{"compound": "CaRuO4", "space_group": "I41", "system": "neutral Ca interstitial, 24-atom cell", "method": "DFT (PBEsol)", "remark": "doubtful", "net spin moment of the cell [μB]": 0.490, "largest spin moment on one atom [μB]": 0.314}